Simulation summary

B2GP-PLYP-D3(BJ)//ωB97X-D3(BJ) run on gas-phase dissociation Hf(MeCp)2(OMe) → Hf(MeCp)(OMe) + MeCp (remark: not checked against measurements) finished: ΔE_diss(0 K) = 4.56 eV
r²SCAN-D4//ωB97X-D3(BJ) run on gas-phase dissociation WOF4(NHMe2) → WF4(NHMe2) + O (remark: not checked against measurements) finished: ΔE_diss(0 K) = 7.67 eV
PBE0-D3(BJ)//ωB97X-D3(BJ) run on the gas-phase dissociation Sn(OMe)4 → Sn(OMe)3 + OCH3 (remark: not checked against measurements) finished: ΔE_diss(0 K) = 2.83 eV
CCSD(T)//ωB97X-D3(BJ) run on unimolecular gas-phase decomposition of Ru(OAc) to Ru + OAc (remark: not checked against measurements; an atom's spin-orbit lowering may be too small) finished: ΔE_diss(0 K) = 3.69 eV
CCSD(T)//ωB97X-D3(BJ) run on cleavage of the AsBr–Br bond in gas-phase AsBr2 (remark: not checked against measurements) finished: ΔE_diss(0 K) = 2.49 eV
PBE0-D3(BJ)//ωB97X-D3(BJ) run on cleavage of the InF2–Cl bond in gas-phase InF2Cl (remark: not checked against measurements) finished: ΔE_diss(0 K) = 3.52 eV
CCSD(T)//ωB97X-D3(BJ) run on gas-phase dissociation InH2Ph → InHPh + H (remark: not checked against measurements) finished: ΔE_diss(0 K) = 3.06 eV
PBE0-D3(BJ)//ωB97X-D3(BJ) run on gas-phase dissociation Fe(CO)3(NCMe) → Fe(CO)3 + MeCN, NCMe: acetonitrile (remark: not checked against measurements) finished: ΔE_diss(0 K) = 1.24 eV
r²SCAN-D4//ωB97X-D3(BJ) run on the gas-phase dissociation GaH(NH2) → Ga(NH2) + H (remark: not checked against measurements) finished: ΔE_diss(0 K) = 1.44 eV
B2GP-PLYP-D3(BJ)//ωB97X-D3(BJ) run on the gas-phase dissociation AlMe(hfac) → Al(hfac) + CH3, hfac: hexafluoroacetylacetonato (remark: not checked against measurements) finished: ΔE_diss(0 K) = 2.95 eV
ωB97M-V//ωB97X-D3(BJ) run on gas-phase dissociation AlMe(NCO) → AlMe + NCO (remark: not checked against measurements) finished: ΔE_diss(0 K) = 3.61 eV
PBE0-D3(BJ)//ωB97X-D3(BJ) run on the gas-phase dissociation B(CH2SiMe3)Cl2 → BCl2 + CH2SiMe3 (remark: not checked against measurements) finished: ΔE_diss(0 K) = 4.54 eV
CCSD(T)//ωB97X-D3(BJ) run on cleavage of the GeI–Cl bond in gas-phase GeClI (remark: not checked against measurements) finished: ΔE_diss(0 K) = 3.88 eV
CCSD(T)//ωB97X-D3(BJ) run on cleavage of the Ge(NH2)–H bond in gas-phase GeH(NH2) (remark: not checked against measurements) finished: ΔE_diss(0 K) = 2.95 eV
PBE0-D3(BJ)//ωB97X-D3(BJ) run on gas-phase dissociation Ge(CH2tBu)Cl3 → Ge(CH2tBu)Cl2 + Cl (remark: not checked against measurements) finished: ΔE_diss(0 K) = 3.90 eV
PBE0-D3(BJ)//ωB97X-D3(BJ) run on gas-phase dissociation TiCl3(OMe) → TiCl2(OMe) + Cl (remark: not checked against measurements) finished: ΔE_diss(0 K) = 3.95 eV
CCSD(T)//ωB97X-D3(BJ) run on cleavage of the SeO–Cl bond in gas-phase SeOCl (remark: not checked against measurements) finished: ΔE_diss(0 K) = 2.24 eV
B2GP-PLYP-D3(BJ)//ωB97X-D3(BJ) run on cleavage of the NH2–Br bond in gas-phase NH2Br (remark: not checked against measurements) finished: ΔE_diss(0 K) = 2.03 eV
r²SCAN-D4//ωB97X-D3(BJ) run on the gas-phase dissociation GaH(OMe)2 → GaH(OMe) + OCH3 (remark: not checked against measurements) finished: ΔE_diss(0 K) = 3.60 eV
ωB97M-V//ωB97X-D3(BJ) run on gas-phase dissociation GaMe(tBu) → Ga(tBu) + CH3 (remark: not checked against measurements) finished: ΔE_diss(0 K) = 1.45 eV
ωB97M-V//ωB97X-D3(BJ) run on cleavage of the CF3CF–H bond in gas-phase CF3CHF, parent molecule: 1,2,2,2-tetrafluoroethyl radical (remark: not checked against measurements) finished: ΔE_diss(0 K) = 4.05 eV
ωB97M-V//ωB97X-D3(BJ) run on gas-phase dissociation Mo(NtBu)(OH)2 → Mo(OH)2 + NtBu (remark: not checked against measurements; a ground state's spin is unsure) finished: ΔE_diss(0 K) = 4.74 eV
B2GP-PLYP-D3(BJ)//ωB97X-D3(BJ) run on gas-phase dissociation IrCp(CO) → Ir(CO) + Cp (remark: not checked against measurements; a ground state's spin is unsure) finished: ΔE_diss(0 K) = 3.24 eV
r²SCAN-D4//ωB97X-D3(BJ) run on gas-phase dissociation MoF5(SMe) → MoF4(SMe) + F (remark: not checked against measurements) finished: ΔE_diss(0 K) = 3.51 eV